hexagonal CrP (chromium(III) phosphide) in P63/mmc, No. 194 was studied in LDA (VWN), where its calculated E_gap equals 0.0 eV.

cubic rubidium cadmium trichloride was studied in PBEsol+D3, where its calculated E_gap equals 1.8 eV.